Calculated properties

At the DFT (r2SCAN) level, Si on Al's site in alpha-Al2O3 (space group R-3c) (net spin 0 μB at charge -1 and 1 μB at charge -2) (remark: it has rearranged away from the named sites; such energies were too low in their lab check) shows a vertical optical transition energy for electron ionization at q = -2 of 2.44 eV and a vertical emission energy for radiative capture of a hole by the defect in charge state -2 of 4.71 eV.
At the r2SCAN-D4/SMD//B3LYP-D4 level, the aqueous cleavage of the Si-Si bond of SiH3-SiH3 (a cluster model of silicon) by water (4 further explicit waters, in pure water, associative path) (remark: this method missed its lab check) shows a Δ‡G at 25 °C (greatest increase from the reactants or any preceding local minimum) of 120.4 kJ/mol and a log10 of the per-bond transition state theory rate in s⁻¹ at 25 °C in pure H2O of -8.3.
At the r2SCAN+rVV10 level, an m-Hf0.5Zr0.5O2 (-111) slab in vacuum (P21/c, 6 cation layers) (Hf and Zr in alternate planes, 2×1 cell, bare, doped with 2 La for Hf and 1 O vacancy per 88 Å² cell, dopants in the second cation layer) (remark: not checked against measurements) shows a mean change on doping in the bond vectors of cation layer 1, counted from the face near the dopants of 0.19 Å, a mean change on doping in the bond vectors of cation layer 2, counted from the face near the dopants of 0.30 Å, a mean change on doping in the bond vectors of cation layer 3, counted from the face near the dopants of 0.09 Å, a mean change on doping in the bond vectors of cation layer 4, counted from the face near the dopants of 0.04 Å, a mean change on doping in the bond vectors of cation layer 5, counted from the face near the dopants of 0.02 Å and a mean change on doping in the bond vectors of cation layer 6, counted from the face near the dopants of 0.01 Å.
According to r2SCAN+rVV10, an isolated slab of 6 cation layers cleaved from bulk rutile TiO2 (P42/mnm) along the (110) plane (bare 2×1 supercell of 38 Å² with 1 Hf substituting for Ti, dopants in the surface cation layer) (remark: not checked against measurements) has a solution energy (taking up monoclinic HfO2 and giving off rutile TiO2) of 0.698 eV per Hf and a change in E_vac(dopant side) − E_vac(far side) due to doping of 0.22 eV.
At the DFT (LDA) level, a 6-layer stack of WSe2 in AbA CaC AbA CaC AbA BcB stacking (sites lettered from the bottom, anions in capitals) (remark: not checked against measurements) shows a van der Waals gap between the facing atomic planes of layers 1 and 2 from the bottom of 3.079 Å, a van der Waals gap between the facing atomic planes of layers 2 and 3 from the bottom of 3.086 Å, a van der Waals gap between the facing atomic planes of layers 3 and 4 from the bottom of 3.088 Å, a van der Waals gap between the facing atomic planes of layers 4 and 5 from the bottom of 3.087 Å and a van der Waals gap between the facing atomic planes of layers 5 and 6 from the bottom of 3.077 Å.
At the HSE06 on r2SCAN geometries level, an O atom (bonded to 2 Ga and 1 Zn; 3.83 Å from the defect) at interstitial H (charge +1; as a hydroxyl; nearest metals Ga at 2.4 Å, Ga at 2.4 Å, Ga at 2.8 Å, Ga at 3.0 Å and Ga at 3.1 Å) in a-Ga-Zn-O (cation ratio Ga:Zn = 5:1) (remark: such values missed their lab check; a learned potential made the glass) shows a NQCC C_Q for ¹⁷O of 5.46 MHz.
At the RPBE//r2SCAN+rVV10 level, the reaction O-H* + WF6 → O-WF5* + HF (first ligand exchange) on α-quartz SiO2(10-10) with 7.6 vicinal silanols per nm² (1.31 nm² cell) (remark: r2SCAN+rVV10 missed its lab check on barriers) shows an energy barrier measured from the adsorbed state of 1.28 eV, an ETS relative to separated reactants of 1.53 eV, a ΔE‡_rev (adsorbed products) of 0.19 eV and an energetic span δE, max(Ej − Ei) with state j after state i, desorption included of 1.53 eV.
According to DFT (r2SCAN), substitutional tin on the selenium site (SnSe) in Zn4SeS3 (space group P-43m, cubic) (chemically ordered alloy) (remark: the spin is unsure) has an unpaired electron count at charge +4 of 0.0, an unpaired electron count at charge +1 of 3, an unpaired electron count at charge 0 of 2, an unpaired electron count at charge -1 of 1, an unpaired electron count at charge -2 of 0.0 and a m_loc(Sn), q = +1, PAW-sphere projection of 0.86 μ_B.